DFT results

- Sr7Pa4HfF44 (space group #1): r²SCAN (remark: the magnetic order is undecided) net moment 0.04 μB per atom
- tongbaite (Cr3C2): GGA-PBEsol computed band gap 0.00 eV [observed: band gap = 0 eV (metallic, no gap)]